Computed values

According to r2SCAN meta-GGA, Mo5Pt3 (Cmmm) has a resistivity at 300 K of 28.1 μΩ cm. At the r2SCAN meta-GGA level, Hg2CdZnO4 (I-42m) (remark: without LO-TO splitting) shows a highest zone-center phonon frequency of 498 cm⁻¹. According to HSE06 hybrid DFT, Mg2HgZn3Te6 (P3m1) has a formation energy of -0.69 eV per atom. According to MS-B86bl, ZrCoNiZn (F-43m) (+1% uniaxial strain along [111], other dimensions held) has a density of states within about 0.2 eV of the Fermi level of 0.847 states/eV per atom and a mean Fermi velocity of 2.936 10⁵ m/s. At the r2SCAN meta-GGA level, Sc3SnC (Pm-3m) shows a volume of 18.5 Å³ per atom. At the HSE06 hybrid DFT level, La2AlSi (Amm2) shows a transverse speed of sound in a polycrystal of 2.618 km/s and an elastic Debye temperature of 286.6 K. According to DFT (PBEsol), ZrCuSiAs-type LaZnAsO (P4/nmm) has a formation energy of -1.90 eV per atom. According to DFT (PBEsol), BaGaSiF (P4/nmm) (remark: without LO-TO splitting) has a highest zone-center phonon frequency of 301 cm⁻¹. According to SOGGA11, SrIn5 (P6/mmm) has a volume of 30.2 Å³ per atom. According to r2SCAN meta-GGA, Ca2Zn4S5Se (P3m1) (remark: without LO-TO splitting) has a highest zone-center phonon frequency of 386 cm⁻¹. At the HSE06 hybrid DFT level, LaScAs (P4/nmm) shows an elastic constant C33 of 140.9 GPa, an elastic constant C44 of 42.23 GPa, a Poisson's ratio (Hill average) of 0.239, a longitudinal speed of sound in a polycrystal of 4.806 km/s, a transverse speed of sound in a polycrystal of 2.814 km/s and an elastic Debye temperature of 317.8 K. At the PBEsol+DMFT level, Sr2PtCo3 (R-3m) shows a largest lasting moment of a d shell in the paramagnet of 1.170 μB, a largest instantaneous moment of a d shell of 1.667 μB and a mass enhancement of the quasiparticles of 3.879. At the rMS-RPBEl level, MgSbAs (I212121) shows a mean electron effective mass of 0.19 electron masses. At the HSE06 hybrid DFT level, RbK2ReO4 (I-4) (biaxially strained by +1.6% in the (001) plane, cell otherwise fixed) shows a mean distance to the nearest neighbour of 2.181 Å, a shortest distance from Re to its first shell of neighbours of 1.811 Å and a longest distance from Re to its first shell of neighbours of 1.811 Å. At the r2SCAN meta-GGA level, Na3HgF6 (R3) shows a formation energy of -2.26 eV per atom. At the PET-OMat-S (machine-learned potential) level, Sr3V2O6 (I4/mmm) shows a bulk modulus of 105 GPa. According to r2SCAN+SOC, Hf2ZrVN4 (P3m1) (with the lattice vectors of Hf2ZrTaN4) has a density of states within about 0.2 eV of the Fermi level of 0.480 states/eV per atom. At the PET-MAD-S 1.6 (machine-learned potential) level, Ca2Zn2In (Immm) shows a shear modulus (Hill average) of 23.00 GPa, a Young's modulus (Hill average) of 58.05 GPa, a Poisson's ratio (Hill average) of 0.262, a longitudinal speed of sound in a polycrystal of 3.990 km/s, a transverse speed of sound in a polycrystal of 2.266 km/s and an elastic Debye temperature of 259.5 K. According to r2SCAN+D3(BJ)-ATM, BeO2 (beryllium peroxide) (Pa-3) has a lowest optical phonon at the zone centre (negative if imaginary) of 361.1 cm⁻¹, a mean electronic relative permittivity of 3.522, a long-wavelength refractive index (mean over directions) of 1.877 and a birefringence (extraordinary less ordinary index) of 0.000. According to DFT (PBEsol), Li2PtO3 (lithium platinate) (C2/m) (at 15 gigapascals) has a static dielectric constant of 12.4. According to MACE-MPA-0 (machine-learned potential), Mg2Cu3Bi (R-3m) has an elastic constant C44 of 14.00 GPa, a Poisson's ratio (Hill average) of 0.338, a longitudinal speed of sound in a polycrystal of 3.515 km/s, a transverse speed of sound in a polycrystal of 1.738 km/s and an elastic Debye temperature of 218.4 K. At the HSE06 hybrid DFT level, MoGeC2 (P3m1) (with the lattice vectors of MoSiC2) shows a density of states within about 0.2 eV of the Fermi level of 0.291 states/eV per atom. According to r2SCAN meta-GGA, Cd3HgSSeTe2 (Cm) has a volume of 31.1 Å³ per atom. At the r2SCAN meta-GGA level, TiMoGe2Si2 (Amm2) (uniaxial [001] strain of -2%) shows a density of states within about 0.2 eV of the Fermi level of 0.385 states/eV per atom, an energy relative to the unstrained cell of 6.187 meV/atom and a uniaxial stress, positive in tension of -6.884 GPa.